Calculated properties

Li on Ga's site next to N on O's site in beta-Ga2O3 [C2/m] (charge +1, spin 1, on the Ga site with 4 O at a mean 1.84 Å and the O site with 3 Ga at a mean 1.91 Å, about C1 symmetry, nucleus: O with 3 Ga at 1.84 to 1.92 Å, 2.61 Å from the atom with the most spin) was studied in HSE06, where its net p spin on the atom (in its PAW sphere) equals 0.020 electrons.
Within HSE06, a substitutional Mg impurity at the Al site (Mg_{Al}) in θ-Al2O3 (charge +1, spin 1, on the Al site with 6 O at a mean 1.93 Å, about Cs symmetry, nucleus: O with 3 Al at 1.77 to 1.87 Å, 2.62 Å from the atom with the most spin, mean of 2 alike) is found to have a net p spin on the atom (in its PAW sphere) of 0.053 electrons.
Ba on Hf's site next to Zr on Hf's site in monoclinic HfO2 [P21/c] (charge -1, spin 1/2, about C1 symmetry, nucleus: O with 2 Hf at 2.00 to 2.07 Å, 1 O at 2.04 Å and 1 Ba at 2.45 Å, 2.04 Å from the atom with the most spin) was studied in HSE06 (remark: this charge is never the stable one), where its net p spin on the atom (in its PAW sphere) equals 0.384 electrons.
A substitutional La impurity at the Hf site complexed with a substitutional Ga impurity at the Hf site (La_{Hf}–Ga_{Hf}) in ordered Hf0.5Zr0.5O2 [Pc] (polar orthorhombic phase, Hf and Zr in alternate (001) planes, charge -1, spin 1/2, about C1 symmetry, nucleus: O with 1 O at 2.09 Å, 1 Hf at 2.13 Å and 2 Zr at 2.15 to 2.24 Å, with the most spin) was studied in HSE06 (remark: this charge is never the stable one), where its net p spin on the atom (in its PAW sphere) equals 0.441 electrons.
Within HSE06, an O self-interstitial complexed with a substitutional Hf impurity at the Zr site (O_{i}–Hf_{Zr}) in monoclinic ZrO2 (charge -1, spin 1/2, about C1 symmetry, nucleus: O with 2 O at 2.04 to 2.33 Å and 3 Zr at 2.11 to 2.35 Å, part of the defect and with the most spin) (remark: this charge is never the stable one) is found to have a net p spin on the atom (in its PAW sphere) of 0.519 electrons.
Within HSE06, a substitutional Sc impurity at the Ga site complexed with a substitutional As impurity at the N site (Sc_{Ga}–As_{N}) in GaN (charge +2, spin 1, about Cs symmetry, nucleus: N with 4 Ga at 1.91 to 1.97 Å, 3.23 Å from the atom with the most spin, mean of 4 alike) is found to have a net p spin on the atom (in its PAW sphere) of 0.073 electrons.
A Si-on-Hf antisite complexed with a substitutional B impurity at the Si site (Si_{Hf}–B_{Si}) in hafnon (HfSiO4) (charge -2, spin 1/2, about Cs symmetry, nucleus: O with 1 Si at 1.60 Å and 1 Hf at 2.17 Å, 2.28 Å from the atom with the most spin) was studied in HSE06, where its net p spin on the atom (in its PAW sphere) equals 0.040 electrons.
Within HSE06, a substitutional Cr impurity at the Al site (Cr_{Al}) in AlN (charge -1, spin 2, about C3v symmetry, nucleus: N with 3 Al at 1.86 Å and 1 Cr at 2.03 Å, 2.03 Å from the atom with the most spin) is found to have a net p spin on the atom (in its PAW sphere) of -0.007 electrons.